First-principles data

CoNiPt$_{6}$ [I4/mmm] by MACE-MPA-0 (machine-learned potential) → bulk elastic modulus 253 GPa